Computed values

| Formula | Space group | System | Functional | Activation energy for O diffusion in the perfect crystal from MD with a universal potential [eV] |
|---|---|---|---|---|
| Ba$_4$Mn$_2$Nb$_2$O$_{11}$ | No. 139 | element: O, temperature: 1200, vacancies: 0 | PET-OMat, by classical dynamics | 0.74 |